Within HISS+SOC, a (0001)-oriented surface of Ir2CoAl4 (R-3m) (13.3 Å film) is found to have a work function of 4.52 eV.
The neutral Va_Pt defect (site 2 of 3) in Ca2Pt4CuGe3 (P-4m2) (30-atom cell, from the pure elements) was studied in r²SCAN, where its formation energy equals 1.23 eV.